First-principles data

According to r²SCAN, the (001) surface of orthorhombic Sr2Ge (Pnma) (remark: on (001), nearest to Sr) has a barrier to splitting adsorbed H2 in r2SCAN of 0.10 eV, a barrier to splitting gaseous H2 in r2SCAN of 0.04 eV and a transition-state energy for splitting H2 in r2SCAN of 0.04 eV.

According to r2SCAN+U, the (213) surface of Li3Ti2V3O10 (P-1) has an adsorption energy of H2O on a metal or metalloid ion of -0.84 eV, an adsorption energy of CO on a metal or metalloid ion of -0.82 eV and an adsorption energy of CO on a metal or metalloid ion less that of H2O of 0.02 eV.

According to r²SCAN, neutral V_Sb in LaRh2Sb2 (lanthanum rhodium antimonide) (#129) has a change of the net moment by a vacancy of 0.00 μB.

At the r²SCAN level, SrPdIn (Pnma) shows a shear modulus of 24 GPa and a Young's modulus of 62 GPa.